Computed values

vdW-DF-cx run on ordered Mg₀.₅Zn₁.₅SiO₄ (space group Imm2), neutral vacant Zn site (4-fold site), 28-site supercell finished: net spin moment of the cell = 1.994 μB, largest spin moment on one atom = 0.336 μB
AM05 run on Hf₃Rh₄Pt intermetallic (space group P4/mmm) finished: density of states within about 0.4 eV of the Fermi level = 0.421 states/eV per atom
GGA-PBEsol run on CoCu₂Al₄ intermetallic, (100) film, ~12 Å thick, indexed on the ordered crystal's axes finished: work function = 4.19 eV
r²SCAN run on cesium rhodium arsenide (CsRh₂As₂) (space group I4/mmm), (101) surface, film thickness 11.5 Å finished: mean distance to the nearest neighbour = 2.640 Å, distance between the film's outermost nuclei = 10.62 Å, shortest distance between two atoms = 2.344 Å
r2SCAN+D3(BJ) run on LaZnIn intermetallic (space group C2/m) finished: density of states within about 0.4 eV of the Fermi level = 0.574 states/eV per atom
GGA-PBEsol run on AlTi₄GeC₂ (space group P6̄m2), Si substituting for Ge, 1 of 4 replaced finished: density of states within about 0.4 eV of the Fermi level = 0.393 states/eV per atom
r²SCAN run on hafnium zirconium molybdenum carbide (HfZr₂MoC₄) (space group P1̄), Ge substituting for C (next to 2 Hf, 1 Mo and 3 Zr), 1 of 16 replaced finished: density of states within about 0.4 eV of the Fermi level = 0.327 states/eV per atom
GFN1-xTB (tight binding) run on Ge₂₃Se (space group P1), close dopant pair (remark: doubtful: the cells may differ in a second way, such as a distortion that only some of them made, so their differences needn't come from the stated change) finished: interaction energy of the pair (negative for attraction) = -1.413 eV
r²SCAN run on BaSF (space group C2/m), La substituting for Ba, 1 in 8 finished: lattice constant a = 6.051 Å, lattice constant b = 6.165 Å, lattice constant c = 7.377 Å, mean distance from the doped site to its 4 nearest neighbours = 2.455 Å, change in volume per atom = -1.746 %
GGA-PBEsol run on tungstic oxide (space group P4̄2₁m) finished: theoretical widest gap near the Fermi level = 1.076 eV, theoretical gap between filled and empty levels = 1.076 eV; vs measured: WO3 (P21/c): band gap = 2.8 eV (approximate)
TM run on TiPt4Pd3Si8 (space group Pm), Ga substituting for Pt (site 3 of 4), 1 in 8 finished: density of states within about 0.4 eV of the Fermi level = 0.372 states/eV per atom
MACE-MPA-0+D3(BJ) (machine-learned potential) run on zinc tantalate (space group P4₂/mnm) finished: elastic constant C44 = 79.30 GPa, Poisson's ratio (Hill average) = 0.307